Simulation summary

A Zn atom (neighbours O at 1.99, 2.00, 2.04, 2.13 and 2.25 Å; nearest metal Ga at 2.66 Å; 4.32 Å from the defect) at an O vacancy holding one H (charge 0; as H on metal; the missing O was bonded to 1 In, 2 Ga and 1 Zn; nearest metals Ga at 1.8 Å, Ga at 2.2 Å, In at 2.4 Å, Zn at 2.9 Å and Ga at 3.6 Å) in amorphous In-Ga-Zn oxide (In:Ga:Zn = 2:3:1) was studied in r²SCAN (remark: not checked against measurements; a learned potential made the glass; it may ionize in a larger cell; the isotropic part lacks core polarization; this form is never the stable one in HSE06), where its a_iso(⁶⁷Zn) equals 64.0 MHz, its principal value of A(⁶⁷Zn) with the smallest magnitude equals 58.6 MHz, its intermediate-magnitude principal value of the ⁶⁷Zn hyperfine tensor equals 60.4 MHz and its ⁶⁷Zn hyperfine principal value (largest in magnitude) equals 72.9 MHz. Within LAK on r2SCAN geometries, a Zn atom (neighbours O at 1.94 and 2.02 Å; H at 1.58 Å; nearest metal Ga at 2.72 Å; 1.58 Å from the defect) at an O vacancy with one H 2.3 Å away (charge 0; as H on metal; the missing O was bonded to 1 Ga and 2 Zn; the metals nearest to the vacant site are Ga at 1.6 Å, Zn at 2.0 Å, Zn at 2.7 Å, Ga at 3.0 Å and Ga at 3.7 Å) in low-density a-InGaZnO4 model with ρ = 5.53 g·cm⁻³ (remark: not checked against measurements; a learned potential made the glass; the structure isn't a minimum in HSE06; it may ionize in a larger cell; the isotropic part lacks core polarization; this form is never the stable one in HSE06) is found to have an a_iso(⁶⁷Zn) of -28.6 MHz, a principal value of A(⁶⁷Zn) with the smallest magnitude of -10.4 MHz, an intermediate-magnitude principal value of the ⁶⁷Zn hyperfine tensor of -34.9 MHz and a ⁶⁷Zn hyperfine principal value (largest in magnitude) of -40.6 MHz.